Calculated properties

1. vapor-phase elimination of atomic F from SnFI to give SnI: CCSD(T)//ωB97X-D3(BJ) (remark: not checked against measurements) energy required to break the bond at T = 0 K 4.97 eV
2. reduced-density amorphous InGaZnO4 (ρ = 5.24 g cm⁻³), Zn atom (bonded to 4 O; 2.44 Å from the defect) at interstitial H (charge -1; as H on metal; nearest metals Ga at 1.6 Å, Zn at 2.4 Å, Zn at 2.4 Å, Zn at 2.8 Å and In at 3.0 Å): LAK on r2SCAN geometries (remark: such values missed their lab check; a learned potential made the glass; usually not the lowest form at this charge) QCC C_Q for Zn-67 -15.6 MHz
3. reaction AlH(MeCp)* → Al(MeCp)* + H* on Al/Sc-terminated Al3Sc(111): rev-vdW-DF2 (remark: this method puts whole depositions too far uphill) reaction energy with each species adsorbed separately -0.12 eV
4. Gd-doped wurtzite AlN with Gd on 33.3% of cation sites, (0001) film, equibiaxial strain +1%, one SQS realization (Al32Gd16N48), lowest unconstrained path found for polarization switching in 48 f.u.: HSE06 on r2SCAN+rVV10 geometries (remark: not checked against measurements) ferroelectric switching barrier 19.8 meV per formula unit